Computed values

DFT-r2SCAN predicts that hexagonal Ba2Au6Si3 in P-62m has a width of the hyperbolic region of 0.00 eV and an average interband contribution to Im(ε) in the 800–2500 nm range of 30. DFT-r2SCAN predicts that MgPt5Ga in P4/mmm has a width of the hyperbolic region of 0.00 eV and an average interband contribution to Im(ε) in the 800–2500 nm range of 41. DFT-r2SCAN gives Ni9CuGe2 in P4/mmm a width of the hyperbolic region of 0.00 eV and an average interband contribution to Im(ε) in the 800–2500 nm range of 65. DFT-r2SCAN gives LaNiZnGa2 in Imm2 a width of the hyperbolic region of 0.00 eV and an average interband contribution to Im(ε) in the 800–2500 nm range of 36. r2SCAN+U+rVV10 gives In2CrCl4 in I4/mmm a width of the hyperbolic region of 0.26 eV and an average interband contribution to Im(ε) in the 800–2500 nm range of 1.4. DFT-r2SCAN predicts that orthorhombic Ni8Ge2P in Immm has a width of the hyperbolic region of 0.00 eV and an average interband contribution to Im(ε) in the 800–2500 nm range of 42. DFT-r2SCAN gives monoclinic Zr8C4N3 in C2/m a width of the hyperbolic region of 0.00 eV and an average interband contribution to Im(ε) in the 800–2500 nm range of 27. DFT-r2SCAN gives tetragonal Ca2Ni4ZnGe3 in P-4m2 a width of the hyperbolic region of 0.00 eV and an average interband contribution to Im(ε) in the 800–2500 nm range of 33. DFT-r2SCAN gives tetragonal Sr2Rh4Sn3As in P-4m2 a width of the hyperbolic region of 0.00 eV and an average interband contribution to Im(ε) in the 800–2500 nm range of 39. DFT-r2SCAN gives orthorhombic Ca3Ga4Ge4 in Immm a width of the hyperbolic region of 0.00 eV and an average interband contribution to Im(ε) in the 800–2500 nm range of 43. DFT-r2SCAN predicts that tetragonal Ca2Rh4Sn3Sb in P-4m2 has a width of the hyperbolic region of 0.00 eV and an average interband contribution to Im(ε) in the 800–2500 nm range of 40. DFT-r2SCAN predicts that tetragonal Mg2Ni3IrSi4 in P-4m2 has a width of the hyperbolic region of 0.00 eV and an average interband contribution to Im(ε) in the 800–2500 nm range of 37. DFT-r2SCAN predicts that ScPd6Pt in P4/mmm has a width of the hyperbolic region of 0.00 eV and an average interband contribution to Im(ε) in the 800–2500 nm range of 46. DFT-r2SCAN gives YMg3Ag in P21/m a width of the hyperbolic region of 0.00 eV and an average interband contribution to Im(ε) in the 800–2500 nm range of 49. DFT-r2SCAN predicts that orthorhombic CaMgInSn in Pmmm has a width of the hyperbolic region of 0.00 eV and an average interband contribution to Im(ε) in the 800–2500 nm range of 41. DFT-r2SCAN predicts that tetragonal Y5GeS4 in I4/m has a width of the hyperbolic region of 0.00 eV and an average interband contribution to Im(ε) in the 800–2500 nm range of 6.0. DFT-r2SCAN predicts that tetragonal La2Pt3AuSn4 in P-4m2 has a width of the hyperbolic region of 0.00 eV and an average interband contribution to Im(ε) in the 800–2500 nm range of 25. DFT-r2SCAN gives tetragonal ScZr2Pd in I4/mmm a width of the hyperbolic region of 0.00 eV and an average interband contribution to Im(ε) in the 800–2500 nm range of 44. DFT-r2SCAN predicts that Ca2Mg3In2 in C2/m has a width of the hyperbolic region of 0.00 eV and an average interband contribution to Im(ε) in the 800–2500 nm range of 37. r2SCAN+rVV10 predicts that rhombohedral La8P3NSe4 in R-3m has a width of the hyperbolic region of 0.00 eV and an average interband contribution to Im(ε) in the 800–2500 nm range of 7.4. DFT-r2SCAN gives CrRh5Ir2 in I4/mmm a width of the hyperbolic region of 0.00 eV and an average interband contribution to Im(ε) in the 800–2500 nm range of 78. DFT-r2SCAN gives tetragonal Y2MgPd2 in P4/mbm a width of the hyperbolic region of 0.00 eV and an average interband contribution to Im(ε) in the 800–2500 nm range of 42. DFT-r2SCAN gives La2Pt4ZnSi3 in P-4m2 a width of the hyperbolic region of 0.00 eV and an average interband contribution to Im(ε) in the 800–2500 nm range of 33. DFT-r2SCAN gives tetragonal Ti2RhAu in P4/mmm a width of the hyperbolic region of 0.00 eV and an average interband contribution to Im(ε) in the 800–2500 nm range of 40.